Calculated properties

[DFT (r2SCAN)] clinosafflorite (cobalt diarsenide) (remark: without LO-TO splitting): highest zone-center phonon = 323 cm-1
[vdW-DF3-opt2] fluorine (F) (Fmmm, orthorhombic), at a pressure of 2 GPa (remark: without LO-TO splitting): highest zone-center phonon = 945 cm-1
[DFT (r2SCAN)] Ga2Si2O7 (C2/m) (remark: without LO-TO splitting): highest zone-center phonon = 1235 cm-1
[PET-OMAD-S (machine-learned potential)] BaCaZn2Ag2 (P-3m1, trigonal) (remark: without LO-TO splitting): highest zone-center phonon = 183 cm-1